First-principles data

With LDA, we obtain for diindium pentatelluride (space group C2/m) (+2.25% uniaxial strain along [010], other dimensions held) an E(ε) − E(0) of 3.315 meV atom⁻¹ and an applied uniaxial stress (σ > 0 for tension) of 1.439 GPa.
Calculations on GaCd2LiS4 (space group I-42m) (-1.5% biaxial strain in the (001) plane) with PET-OMat-S (machine-learned potential) yield an E(ε) − E(0) of 1.648 meV atom⁻¹ and a mean in-plane stress σ∥ (positive = tensile) of -0.761 GPa.
Calculations on AlIn2Y2N5 (space group R-3m) (+3% shear strain between [0001] and [11-20]) with PBEsol yield an E(ε) − E(0) of 3.093 meV atom⁻¹ and a τ of 2.664 GPa.
With optB86b-vdW, we obtain for Al3BP3As (space group Pmm2) (+1.5% biaxial strain in the (001) plane) an E(ε) − E(0) of 3.760 meV atom⁻¹ and a mean in-plane stress σ∥ (positive = tensile) of 2.119 GPa.
Calculations on SnKH (space group Ama2) (-3% biaxial strain in the (001) plane, other dimensions held) with PBEsol yield an E(ε) − E(0) of 8.283 meV atom⁻¹ and a mean in-plane stress σ∥ (positive = tensile) of -1.660 GPa.
Calculations on Ag2Sr2AsPO8 (space group Amm2) (+2% uniaxial strain along [010], other dimensions held) with PET-MAD-S 1.6 (machine-learned potential) yield an E(ε) − E(0) of 2.432 meV atom⁻¹ and an applied uniaxial stress (σ > 0 for tension) of 2.611 GPa.
With r2SCAN, we obtain for Cs2AgAuTe2 (space group P-6m2) (-1% uniaxial strain along [0001]) an E(ε) − E(0) of 0.368 meV atom⁻¹ and an applied uniaxial stress (σ > 0 for tension) of -0.315 GPa.
With AM05, we obtain for zirconium germanate (space group Cmmm) (-0.8% biaxial strain in the (010) plane) an E(ε) − E(0) of 3.079 meV atom⁻¹ and a mean in-plane stress σ∥ (positive = tensile) of -5.374 GPa.
Calculations on zincblende cadmium sulphide (space group F-43m) (+0.75% uniaxial strain along [111]) with PBEsol yield an E(ε) − E(0) of 0.291 meV atom⁻¹ and an applied uniaxial stress (σ > 0 for tension) of 0.517 GPa.
Calculations on CoRu4Mo (space group R3) (+0.8% biaxial strain in the (0001) plane) with PET-OMat-S (machine-learned potential) yield an E(ε) − E(0) of 2.796 meV atom⁻¹ and a mean in-plane stress σ∥ (positive = tensile) of 3.978 GPa.
Calculations on Al2Bi2BaO7 (space group R32) (-1.5% biaxial strain in the (0001) plane) with MACE-MPA-0 (machine-learned potential) yield an E(ε) − E(0) of 3.256 meV atom⁻¹ and a mean in-plane stress σ∥ (positive = tensile) of -1.873 GPa.
Calculations on SnGeO4 (space group I-4m2) (-2.4% biaxial strain in the (001) plane, other dimensions held) with optB86b-vdW yield an E(ε) − E(0) of 19.01 meV atom⁻¹ and a mean in-plane stress σ∥ (positive = tensile) of -10.49 GPa.
With r2SCAN, we obtain for strontium aluminum niobate (space group Fm-3m) (+1.5% uniaxial strain along [111]) an E(ε) − E(0) of 2.516 meV atom⁻¹ and an applied uniaxial stress (σ > 0 for tension) of 4.549 GPa.
With r2SCAN, we obtain for dolomite (MgCaC2O6) (+1.5% uniaxial strain along [0001], other dimensions held) an E(ε) − E(0) of 0.563 meV atom⁻¹ and an applied uniaxial stress (σ > 0 for tension) of 1.712 GPa.
Calculations on wurtzite ZnTe (space group P63mc) (+3.6% shear strain between [11-20] and [0001]) with MS2 yield an E(ε) − E(0) of 2.140 meV atom⁻¹ and a τ of 0.803 GPa.
With PBEsol, we obtain for Ga4PAs2Sb (space group I-4) (-2% uniaxial strain along [110]) an E(ε) − E(0) of 3.274 meV atom⁻¹ and an applied uniaxial stress (σ > 0 for tension) of -2.273 GPa.